Formula & System & Theory & Remark & Result \\
\hline
AlN(0001), with three F for every four top Al atoms & Cl atom (bonded to Si) of intact adsorbed SiCl4, coverage 1.00 per nm² & PBEsol ΔSCF on r2SCAN+rVV10 geometries & its lab check passed, but had no case like this; the slab has an unscreened polarization field; the slab's own field lowers the top's lines by roughly 0.55 eV against the substrate's; at best metastable, as a reacted form is lower; a bond of the surface opens & Cl 2p3/2 BE (vs. E$_{vac}$ of the adsorbate-free surface, one-point calibration to experiment) 206.94 eV \\
monoclinic HfO$_{2}$($\bar{1}$11) hydroxylated to 2.3 bridged and 2.3 terminal OH groups/nm² & Cl atom (bonded to P, and to Hf of the surface; one of 2 alike) of intact adsorbed PCl3, coverage 0.76 per nm² & PBEsol ΔSCF on r2SCAN+rVV10 geometries & its lab check passed, but had no case like this; at best metastable, as a reacted form is lower & Cl 2p3/2 BE (vs. E$_{vac}$ of the adsorbate-free surface, one-point calibration to experiment) 205.44 eV \\
hydroxylated wurtzite ZnO(10-10), with 3.0 terminal OH, 3.0 bridging OH and 3.0 H2O per nm² & Cl atom (in ClMoO2; bonded to Mo) of reacted MoO2Cl2 (split into ClHMoO3 (with OH from the slab, with no bond to the surface) and Cl (on Zn)), coverage 0.75 per nm² & r2SCAN ΔSCF on r2SCAN+rVV10 geometries & its lab check passed, but had no case like this; other products may be lower & Cl 2p3/2 BE (vs. E$_{vac}$ of the adsorbate-free surface, one-point calibration to experiment) 204.48 eV \\
distorted form of the adsorbate-free c-TaN(100) surface & Cl atom (bonded to Si) of intact adsorbed Si2Cl6, coverage 0.65 per nm² & PBEsol ΔSCF on r2SCAN+rVV10 geometries & its lab check passed, but had no case like this; the thin slab distorts; the surface is metastable, as it has a lower form; partly dissociated, with a bond stretched by over 18%; the slab is probably too thin, so it may be 0.4 eV off; a charge-transfer final state, so the main line may lie higher & Cl 2p3/2 binding energy (referenced to the Fermi level, calibrated to one measured line) 199.74 eV \\